DFT results

α-quartz SiO2(0001) slab with 9.7 F nm⁻² on the surface, etch step (*O)2SiF2 + ClF3(g) → (*O)SiF3 + *OClF2 (ClF3 breaking the Si-O back bond), 1.44 nm² surface cell | r²SCAN+rVV10 | length of the new Si-F bond in the product 1.57 Å | length of the new O-Cl bond in the product 1.83 Å